First-principles data

We ran r2SCAN+rVV10 on the (331) face of As7Ga8Sb [F-43m, #216] (remark: may be polar) and found that its surface energy is 0.99 J/m².

When the (001) face of Cu2S4Ti [Imma, #74] is calculated with r2SCAN, the surface energy is 0.41 J/m².